Task: estimate the LDA result for Mg3SSe2 (No. 71).
Answer: median photon energy of the optical transitions 5.647 eV